Calculated properties

Pt6SiGe2 (space group P-6); DFT-PBEsol (remark: doubtful: the cell and its end members may not have kept one structure); mixing enthalpy with respect to P-62m Pt2Ge and P-62m Pt2Si 4.842 meV/atom